Simulation summary

Formula	Space group	Theory	Bulk modulus K [GPa]
AlGa$_{7}$La$_{2}$	P-4m2, no. 115	r2SCAN	73
C$_{5}$H$_{4}$O$_{2}$N$_{2}$	P2$_{1}$, no. 4	r²SCAN+rVV10	17
V2Se9	C2/c	r²SCAN+rVV10	20
Co$_{15}$V$_{2}$Y$_{2}$	R-3m, no. 166	r2SCAN	164
CdSSeZn	P3m1, no. 156	r2SCAN	62
Al$_{4}$CoGe$_{2}$Sc$_{2}$	I4/mmm, no. 139	r2SCAN	105
Al$_{8}$Cu$_{4}$Y	I4/mmm, no. 139	r2SCAN	114
Nb$_{6}$O	C2/m, no. 12	r2SCAN	198
Ca$_{2}$O$_{8}$P$_{2}$Sr	R-3m, no. 166	r2SCAN	106
In2Se	C2/m	r²SCAN+rVV10	35
Y2ZnAl2	C2/m	r2SCAN	72
SrGe2As2	P42mc	r²SCAN+rVV10	54